DFT results

With RPBE//rev-vdW-DF2, we obtain for splitting of chemisorbed CH3C into adsorbed CH2C and a hydrogen adatom on Si-terminated Mo3Si(110) (remark: not checked against measurements) a reaction energy at infinite separation of the adsorbed species of 0.46 eV.
Calculations on the reaction O-H* + HfCp(NMe2)3 → O-Hf(NMe2)3* + CpH (HfCp(NMe2)3 = (cyclopentadienyl)tris(dimethylamido)hafnium) on amorphous Si2N2O (1.7 NH2/nm², 3.4 OH/nm², 3.4 NH/nm²) (A = 1.18 nm² per cell) with r2SCAN+rVV10 (remark: not checked against measurements; its edge-sharing tetrahedra may be unusually reactive; one patch of a glass that a learned potential made; the gaseous product is hardly bound there; the slab has a lower form) yield a ΔE_rxn (separated reactants → adsorbed products) of -0.52 eV.
With r2SCAN+rVV10//rev-vdW-DF2, we obtain for the decomposition of adsorbed cyclo[CH2CH2CH2CH2CHCH] to adsorbed cyclo[CH2CH2CH2CHCHCH] and adsorbed H on Si-terminated tetragonal MoSi2(112) (remark: not checked against measurements) a reaction energy at infinite separation of the adsorbed species of -0.15 eV.
Calculations on the reaction Ru(tmm)(CO)3 → Ru(tmm)(CO)2* + CO (Ru(tmm)(CO)3 = tricarbonyl(trimethylenemethane)ruthenium) at a full inhibitor layer of methanesulfonic acid (bound by MeSO3H + OH* → CH3SO3* + H2O; 3.4 per nm²), less one molecule per cell, on a-SiO2 with a surface OH coverage of 4.1 per nm² (A = 1.45 nm² per cell) with rev-vdW-DF2//r2SCAN+rVV10 (remark: not checked against measurements; a product has no bond to the surface, and might desorb; one patch of a glass that a learned potential made; the slab has a lower form) yield a ΔE_rxn (separated reactants → adsorbed products) of 1.16 eV and a reaction energy between isolated reactants and isolated products of 1.40 eV.
With rev-vdW-DF2, we obtain for the reaction H2O* → OH* + H* on Ni-terminated δ-Ni2Si(100) (axes b < a < c) (remark: not checked against measurements) a reaction energy at infinite separation of the adsorbed species of -0.27 eV.
Calculations on the etch step HBr(g) → Br (on 1 Ti) + H (on 1 Si and 1 Ti) (HBr breaking its H-Br bond) on bare C54-TiSi2(001) (surface area of 1.57 nm² per cell) with r2SCAN+rVV10 (remark: not checked against measurements; the surface is metastable, as it has a lower form) yield a product energy with respect to the separated reactants of -2.23 eV.
With optB88-vdW//r2SCAN+rVV10, we obtain for the reaction Hf(OiPr)4 → Hf(OiPr)3* + OiPr* (Hf(OiPr)4 = tetraisopropoxohafnium) at a full inhibitor layer of acetic acid (bound by AcOH → C2H3O2* + ½ H2; 7.4 per nm²), less one molecule per cell, on bare W(110) (1.48 nm² cell) (remark: not checked against measurements; the inhibitors move aside, over an unknown barrier) a ΔE_rxn (separated reactants → adsorbed products) of 1.30 eV.
With r2SCAN+rVV10//rev-vdW-DF2, we obtain for CH3C(CH)CHC(CH)CH3(ads) → CH3C(C)CHC(CH)CH3(ads) + H(ads) on the Ru(10-15) surface (remark: not checked against measurements) a reaction energy at infinite separation of the adsorbed species of -0.95 eV.
With optB88-vdW//r2SCAN+rVV10, we obtain for the reaction MoO2(acac)2 → C10H13MoO6* + H* (by C-H scission; MoO2(acac)2 = bis(acetylacetonato)dioxomolybdenum) at a full inhibitor layer of acetylacetone (enol) (bound by Hacac → C5H7O2* + ½ H2; 3.3 per nm²) on Mo(110) (clean surface) (A = 1.54 nm² per cell) (remark: not checked against measurements; a product has no bond to the surface, and might desorb) a ΔE_rxn (separated reactants → adsorbed products) of -0.58 eV.
Calculations on the reaction iPrOH → OiPr* + H* (by O-H scission; iPrOH = isopropanol) on amorphous Al2O3 with 7.2 OH per nm² (1.11 nm² cell) with rev-vdW-DF2//r2SCAN+rVV10 (remark: not checked against measurements; one patch of a glass that a learned potential made; the product is barely a minimum; the slab has a lower form) yield a ΔE_rxn (separated reactants → adsorbed products) of -0.56 eV.
Calculations on *CH3N(CH2)CH2CH(CH3)O + *O → *CH3N(CH)CH2CH(CH3)O + *OH on Ni(111) with RPBE//rev-vdW-DF2 (remark: not checked against measurements) yield a reaction energy at infinite separation of the adsorbed species of 0.01 eV.
With r2SCAN+rVV10, we obtain for the reaction Si-O + H2 → Si-H + H-O of one molecule with one Si-O bond in Si22C22O33H66 model of organosilicate glass (SiCOH) with a methyl-to-silicon ratio of 1 (lowest located in a site search for this bond type) (remark: this method missed its lab check on reaction energies; the glass is a bond-switching model) a product-state energy with the free molecule plus empty glass as the zero of energy (negative = more stable) of 0.81 eV.
Calculations on the reaction Se-Se + HF → Se-F + H-Se of one molecule with one Se-Se bond in GeSe2 (amorphous) (at one 2.36 Å bond picked as typical, with the attacked Se bonded to 1 Se and 1 Ge, and the leaving Se to 1 Ge and 1 Se at an angle of 98° to the bond) with PBE0-D3(BJ) on r2SCAN+rVV10 geometries (remark: the same calculation in r2SCAN+rVV10 missed its lab check on reaction energies; a learned potential made the glass; the attacked bond doesn't fully break) yield a product-state energy with the free molecule plus empty glass as the zero of energy (negative = more stable) of 1.31 eV.
With PBE0-D3(BJ) on r2SCAN+rVV10 geometries, we obtain for the reaction Hf-N + H2O → Hf-OH + H-N of one molecule with one Hf-N bond in Hf2Si2O5N2 (amorphous) (at one 2.08 Å bond picked for a low transition state and for a low product, with the attacked Hf bonded to 3 N and 2 O, and the leaving N to 1 Si and 2 Hf at angles of 97° and 117° to the bond) (remark: the same calculation in r2SCAN+rVV10 missed its lab check on reaction energies; a learned potential made the glass; other bonds change too; the search is unsure in glasses with a metal; the attacked bond doesn't fully break) a product-state energy with the free molecule plus empty glass as the zero of energy (negative = more stable) of -1.62 eV.
With RPBE//rev-vdW-DF2, we obtain for CF2O(ads) → CF2(ads) + O(ads) on the Ir(211) surface (remark: not checked against measurements) a reaction energy at infinite separation of the adsorbed species of -0.53 eV.
Calculations on the reaction Al(acac)(CH3)* → Al(acac)* + CH3* on Cu(111) (acac: acetylacetonate) with r2SCAN+rVV10//rev-vdW-DF2 (remark: this method puts whole depositions too far uphill) yield a reaction energy at infinite separation of the adsorbed species of 0.70 eV.
With rev-vdW-DF2, we obtain for CH3CH(CH2)OH(ads) → CH3C(CH2)OH(ads) + H(ads) on the Co(0001) surface (remark: not checked against measurements) a reaction energy at infinite separation of the adsorbed species of -0.45 eV.
With r2SCAN+rVV10, we obtain for the reaction H* + H* → H2(g) (recombinative desorption) at neighbouring atoms of two dimers in one row (Si-H and Si-H) on H-covered Si(001)-2×1, with one As atom as the first atom's partner in its dimer (As with no H attached, in-plane cell area 2.36 nm2) (remark: not checked against measurements) a reaction energy ΔE_r to the isolated products of 2.33 eV, a reaction energy to the adsorbed products, before desorption of 2.29 eV and an energy needed to release the adsorbed product into the gas phase of 0.04 eV.
With ωB97M-V//r2SCAN+rVV10, we obtain for the reaction SnCl4(g) → SnCl3* + Cl* (dissociative adsorption; SnCl3 goes to the Ge atom and Cl to the Si atom) at the two atoms of one dimer (bare Si and bare Ge) on H/Si(001)-(2×1), H-covered everywhere but the reaction site (A = 2.36 nm² per surface cell) (remark: not checked against measurements) an E_rxn (product vs. separated reactants) of -3.36 eV.
With rev-vdW-DF2, we obtain for the reaction HCOOH* → HCO* + OH* on Rh(111) precovered with 9.9 CO per nm² (1.01 nm² cell) (remark: not checked against measurements) a reaction energy at infinite separation of the adsorbed species of 0.82 eV.
Calculations on the etch step *AlF + *F → AlF2(g) (the Al is an adatom, and takes F from the terrace) on RuAl(110) surface carrying 4.0 F atoms per nm² on its terrace (surface area of 1.00 nm² per cell) with rev-vdW-DF2//r2SCAN+rVV10 (remark: not checked against measurements; its electronic state is in doubt; r2SCAN+rVV10's magnetism here may be an artefact; the open-shell product is less sure) yield an overall reaction energy to the desorbed products of 2.81 eV and an energy of the desorbed gaseous product relative to its adsorbed state of 3.23 eV.
With PBE0-D3(BJ) on r2SCAN+rVV10 geometries, we obtain for the reaction Si-CH3 + HF → Si-F + CH4 of one molecule with one Si-CH3 bond in non-crystalline SiCN hydrogenated to 39 at.% H (cell formula Si36N22C28H54) (lowest located in a site search for this bond type) (remark: the same calculation in r2SCAN+rVV10 missed its lab check on reaction energies; the glass is a bond-switching model) a reaction energy (relative to the gas-phase molecule and pristine glass, by-product in the gas phase, negative if exothermic) of -1.95 eV.
Calculations on the reaction H* + H* → H2(g) (recombinative desorption) at the two atoms of one dimer (Ge-H and Ge-H) on otherwise clean Ge(001)-2×1 with its in-plane lattice constant strained by −3.0% (A = 2.41 nm² per surface cell) with r2SCAN+rVV10 (remark: not checked against measurements; other bonds change too; the surface rearranged as it relaxed) yield a reaction energy ΔE_r to the isolated products of 1.20 eV, a reaction energy to the adsorbed products, before desorption of 1.13 eV and an energy needed to release the adsorbed product into the gas phase of 0.07 eV.
Calculations on the ligand transfer F* + AlH(CH3)2 → H* + AlF(CH3)2, which hands H to a top Hf atom (originally bonded to 5 F and 3 O) on m-HfO2(-111) fluorinated to 18.3 F per nm² (surface area of 1.31 nm² per cell) with r2SCAN+rVV10 (remark: not checked against measurements; other bonds change too; the starting site has a lower form; the surface is metastable, as it has a lower form) yield a ΔE (separated reactants → separated products) of 0.02 eV, a reaction energy before product desorption, relative to the separated reactants of -2.43 eV and an energy of the desorbed gaseous product relative to its adsorbed state of 2.45 eV.
With rev-vdW-DF2, we obtain for splitting of chemisorbed CH3 into adsorbed CH2 and a hydrogen adatom on Si-terminated TaSi2(10-12) (remark: not checked against measurements; the surface itself rearranges) a reaction energy at infinite separation of the adsorbed species of 0.15 eV.
With rev-vdW-DF2, we obtain for splitting of chemisorbed SiBr2Cl2 into adsorbed SiBr2Cl and a chlorine adatom on Si-terminated Mo5Si3(110) (remark: not checked against measurements) a reaction energy at infinite separation of the adsorbed species of -1.69 eV.
With RPBE//rev-vdW-DF2, we obtain for the surface reaction CH2CHCH2(a) → CH2CH(a) + CH2(a) over Si-terminated PtSi(011) (axes b < a < c) (remark: not checked against measurements) a reaction energy at infinite separation of the adsorbed species of 0.71 eV.
With optB88-vdW//r2SCAN+rVV10, we obtain for the reaction [C2H3O2]* + Ru(tmm)(CO)3 → [C2H3O2]Ru(tmm)(CO)2* + CO (Ru(tmm)(CO)3 = tricarbonyl(trimethylenemethane)ruthenium) at a full inhibitor layer of acetic acid (bound by AcOH + OH* → C2H3O2* + H2O; 3.8 per nm²) on disordered RuO2 layer on Ru(0001), with 3.8 OH per nm² (a model of ruthenium's native oxide) (1.57 nm² cell) (remark: not checked against measurements; its electronic state is in doubt; one patch of a glass that a learned potential made) a ΔE_rxn (separated reactants → adsorbed products) of -0.55 eV and a reaction energy between isolated reactants and isolated products of 0.71 eV.
Calculations on the reaction CCCCC* → CCCC* + C* on Co/Si-terminated CoSi(100) with optB88-vdW//rev-vdW-DF2 (remark: not checked against measurements; the surface itself rearranges) yield a reaction energy at infinite separation of the adsorbed species of 0.61 eV.
With PBE0-D3(BJ) on r2SCAN+rVV10 geometries, we obtain for the reaction La-O + HF → La-F + H-O of one molecule with one La-O bond in amorphous LaAlO3 (mean over 3 typical bonds) (remark: the same calculation in r2SCAN+rVV10 missed its lab check on reaction energies; a learned potential made the glass; the search is unsure in glasses with a metal; many such bonds gave no path) a product-state energy with the free molecule plus empty glass as the zero of energy (negative = more stable) of -0.86 eV.
With RPBE//rev-vdW-DF2, we obtain for SiCl3CH3* dissociation into CH3* and SiCl3* on the Ni/Si-terminated NiSi(111) surface (remark: not checked against measurements) a reaction energy at infinite separation of the adsorbed species of -0.93 eV.
With r2SCAN+rVV10, we obtain for the reaction B-C + HF → B-F + H-C of one molecule with one B-C bond in amorphous SiBCN with 8% H (modelled as Si28B24N54C8H10) (mean over 3 typical bonds) (remark: this method missed its lab check on reaction energies; the glass is a bond-switching model; this glass's gap and easiest reactions may be those of defects; many such bonds gave no path) a product-state energy with the free molecule plus empty glass as the zero of energy (negative = more stable) of -0.77 eV.